Rb2Li3Mn3O8 (C222); r2SCAN+U; maximum local magnetic moment 3.02 μ_B; magnetization 0.00 T; lowest energy among non-FM spin configurations, referenced to FM -131 meV per magnetic atom
MnB2O4 (I-42d); r2SCAN+U; maximum local magnetic moment 4.40 μ_B; magnetization 0.00 T; lowest energy among non-FM spin configurations, referenced to FM -4 meV per magnetic atom
FeSr3BaO5 (Pmmm); r2SCAN+rVV10; maximum local magnetic moment 3.24 μ_B; magnetization 0.00 T; lowest energy among non-FM spin configurations, referenced to FM -114 meV per magnetic atom
Fe4NiP (Cmcm); r²SCAN; maximum local magnetic moment 2.91 μ_B; magnetization 1.78 T; absolute value of the spin polarization at EF 42 %; lowest energy among non-FM spin configurations, referenced to FM 13 meV per magnetic atom
Mn2OF3 (C2/m); r2SCAN+rVV10; maximum local magnetic moment 3.87 μ_B; magnetization 0.00 T; lowest energy among non-FM spin configurations, referenced to FM -29.3 meV per magnetic atom
Mg2Co5BeB2 (P4/mbm); r²SCAN (remark: the magnetic order is undecided); maximum local magnetic moment 1.19 μ_B; magnetization 0.10 T; absolute value of the spin polarization at EF 6 %; lowest energy among non-FM spin configurations, referenced to FM 0.5 meV per magnetic atom
NaBaGdTe3 (Cmcm); PBE; maximum local magnetic moment 6.91 μ_B; magnetization 0.00 T; lowest energy among non-FM spin configurations, referenced to FM -3 meV per magnetic atom
Mn3OsO6 (R3); r2SCAN+rVV10; maximum local magnetic moment 3.80 μ_B; magnetization 1.21 T; absolute value of the spin polarization at EF 100 %; lowest energy among non-FM spin configurations, referenced to FM 35 meV per magnetic atom
Mo3Fe2N6 (Cm); r²SCAN; maximum local magnetic moment 3.57 μ_B; magnetization 0.00 T; lowest energy among non-FM spin configurations, referenced to FM -90 meV per magnetic atom
CoInF6 (P-1); r2SCAN+U; maximum local magnetic moment 3.17 μ_B; magnetization 0.00 T; lowest energy among non-FM spin configurations, referenced to FM -4 meV per magnetic atom
LuGd2Si2H4 (Cmmm); r²SCAN; maximum local magnetic moment 6.93 μ_B; magnetization 0.00 T; absolute value of the spin polarization at EF 0.0 %; lowest energy among non-FM spin configurations, referenced to FM -12 meV per magnetic atom
CuBa2O2F2 (I4/mmm); r²SCAN; maximum local magnetic moment 0.49 μ_B; magnetization 0.00 T; lowest energy among non-FM spin configurations, referenced to FM -62 meV per magnetic atom
LiCoNbO4 (P212121); r2SCAN+U (remark: the magnetic order is undecided); maximum local magnetic moment 2.58 μ_B; magnetization 0.00 T; lowest energy among non-FM spin configurations, referenced to FM -8 meV per magnetic atom
cubic EuF2; PBE; maximum local magnetic moment 6.75 μ_B; magnetization 1.61 T; absolute value of the spin polarization at EF 96 %; lowest energy among non-FM spin configurations, referenced to FM 1 meV per magnetic atom
Mn2TiTcO6 (R3); r²SCAN; maximum local magnetic moment 3.98 μ_B; magnetization 0.75 T; lowest energy among non-FM spin configurations, referenced to FM -187 meV per magnetic atom
VMnNaO4 (Cmcm); r2SCAN+U; maximum local magnetic moment 4.15 μ_B; magnetization 0.00 T; lowest energy among non-FM spin configurations, referenced to FM -4 meV per magnetic atom
MnK2Br6 (P4/mnc); r2SCAN+rVV10; maximum local magnetic moment 3.17 μ_B; magnetization 0.00 T; lowest energy among non-FM spin configurations, referenced to FM -3 meV per magnetic atom
KCuC2O6 (R-3); r²SCAN (remark: the magnetic order is undecided); maximum local magnetic moment 1.01 μ_B; magnetization 0.20 T; lowest energy among non-FM spin configurations, referenced to FM 0.0 meV per magnetic atom
LiCrC2O6 (R-3); r2SCAN+U (remark: the magnetic order is undecided); maximum local magnetic moment 2.48 μ_B; magnetization 0.39 T; lowest energy among non-FM spin configurations, referenced to FM 0.0 meV per magnetic atom
Sc5Ni3C6 (Pmm2); r²SCAN; maximum local magnetic moment 0.22 μ_B; magnetization 0.00 T; absolute value of the spin polarization at EF 0.0 %; lowest energy among non-FM spin configurations, referenced to FM 0.0 meV per magnetic atom
VFeI (P-3m1); r2SCAN+rVV10; maximum local magnetic moment 2.70 μ_B; magnetization 0.13 T; absolute value of the spin polarization at EF 5 %
Mn2Th3Ge2O4 (I4/mmm); r²SCAN; maximum local magnetic moment 3.73 μ_B; magnetization 0.00 T; absolute value of the spin polarization at EF 0.0 %; lowest energy among non-FM spin configurations, referenced to FM -295 meV per magnetic atom
MoBaO2 (P4/mmm); r2SCAN+U; maximum local magnetic moment 1.97 μ_B; magnetization 0.00 T; lowest energy among non-FM spin configurations, referenced to FM -406 meV per magnetic atom
Tl3Mg3Gd2 (Fmmm); LDA; maximum local magnetic moment 7.07 μ_B; magnetization 0.00 T; absolute value of the spin polarization at EF 0.0 %; lowest energy among non-FM spin configurations, referenced to FM -7 meV per magnetic atom
CsOsP2O8 (C2/m); r²SCAN; maximum local magnetic moment 1.30 μ_B; magnetization 0.00 T; lowest energy among non-FM spin configurations, referenced to FM -71 meV per magnetic atom
Cr2Al3Co3O12 (R3); r²SCAN; maximum local magnetic moment 2.34 μ_B; magnetization 0.00 T; lowest energy among non-FM spin configurations, referenced to FM -98 meV per magnetic atom
CoNa2GeO4 (Pc); PBE; maximum local magnetic moment 2.34 μ_B; magnetization 0.32 T; lowest energy among non-FM spin configurations, referenced to FM 1 meV per magnetic atom; vs experimental value: CoNa2GeO4 (phase not stated): ordered moment = 3 μB (for Co, 1.2 K)
Ru2Ni21B6 (Fm-3m); PBEsol; maximum local magnetic moment 0.66 μ_B; magnetization 0.16 T; absolute value of the spin polarization at EF 6 %; lowest energy among non-FM spin configurations, referenced to FM 10 meV per magnetic atom
FeCsSiO4 (P63); r2SCAN+U+rVV10; maximum local magnetic moment 3.82 μ_B; magnetization 0.00 T; lowest energy among non-FM spin configurations, referenced to FM -11 meV per magnetic atom
Mn5Fe2S8 (Pm); r2SCAN+rVV10 (remark: the magnetic order is undecided); maximum local magnetic moment 4.15 μ_B; magnetization 0.55 T; lowest energy among non-FM spin configurations, referenced to FM -348 meV per magnetic atom
MoCl3 (P-62m); r2SCAN+rVV10; maximum local magnetic moment 1.75 μ_B; magnetization 0.00 T
VCa2O4 (Cmce); r²SCAN (remark: the magnetic order is undecided); maximum local magnetic moment 0.77 μ_B; magnetization 0.14 T; absolute value of the spin polarization at EF 100 %; lowest energy among non-FM spin configurations, referenced to FM 0.0 meV per magnetic atom